Computed values

When the gas-phase dissociative electron attachment e⁻ + SiMe3(NCO) → SiMe2(NCO)⁻ + CH3 is calculated with ωB97M-V//ωB97X-D3(BJ) (remark: not checked against measurements), the thermodynamic threshold energy at 0 K is 2.46 eV.